First-principles data

With PET-OMat-S (machine-learned potential), we obtain for a Cd_Ga center in Au3Ag3Ga intermetallic (P63/m) (on 1 of 4 sublattice sites) a ΔE_sub of -0.11 eV.
With r²SCAN, we obtain for a Ca_Sr center (10-fold site) in Al1 F1 O4 Sr3 (I4/mcm) (on 1 of 12 sublattice sites) a ΔE_sub of 0.49 eV.
Calculations on a Bi_Ta center in TiTaSn4 intermetallic (I4/mcm) (on 1 of 4 sublattice sites) with rev-vdW-DF2 (remark: doubtful: it includes the strain energy of another functional's geometry) yield a ΔE_sub of 1.07 eV.
With GGA-PBEsol, we obtain for a Zn_Ge center in Ga2 Ge1 Si1 Sr3 (C2) (on 1 of 5 sublattice sites) a ΔE_sub of 1.32 eV.
Calculations on Cl substituting for O (site 1 of 3) in CdGa2O4 (Ama2) (1 in 24) with DFT-LDA (remark: doubtful: it includes the strain energy of another functional's geometry) yield a ΔE_sub of 1.73 eV.
With GGA-PBEsol, we obtain for a H_O center in akimotoite (MgSiO3) (on 1 of 42 sublattice sites) (remark: doubtful: the cell isn't fully relaxed) a ΔE_sub of 7.30 eV.
Calculations on a Na_Mo center in 2H-MoSe2 (on 1 of 8 sublattice sites) with r2SCAN+rVV10 (remark: doubtful: it includes the strain energy of another functional's geometry) yield a ΔE_sub of 4.43 eV.
With PET-OMAD-S+D3(BJ) (machine-learned potential), we obtain for a S_I center in ordered ZrI0.5Br2.5 (Amm2) (on 1 of 4 sublattice sites) a ΔE_sub of -0.23 eV.